Ba2Cd(BO3)2 [C2/m] / r2SCANh / energy of formation: -2.71 eV/atom
LiLaAl2B6 [I4/mmm, no. 139] / PBE / energy of formation: -0.32 eV/atom
Ba2La2MgTi3O12 [R-3m] / r2SCANh / energy of formation: -3.50 eV/atom
KPaO3 [Fd-3m, no. 227] / r2SCAN / energy of formation: -3.31 eV/atom